crystal	space group	case	method	isomeric shift of Sb referred to InSb [mm/s]	Sb quadrupole coupling constant [mm/s]	electric field gradient V_zz at Sb [×10²¹ V/m²]	(V_xx − V_yy)/V_zz at the Sb site
ScPd2Sb	Pmmn	121Sb Mössbauer spectrum	DFT-r2SCAN	1.97	7.86	-17.9	0.15